Simulation summary

GGA-PBE predicts that hexagonal Ni<sub>3</sub>Y<sub>3</sub>AsP<sub>2</sub> (space group #189) has a total magnetic moment per atom of 0.00 μB/atom.